With r2SCAN, harmonic, we obtain for Si$_{28}$C$_{3}$N (I$\bar{4}$3m, cubic) (element: N) a single-axis r.m.s. atomic displacement √⟨u²⟩ of N at T = 298 K (r2SCAN meta-GGA) of 0.079 angstrom.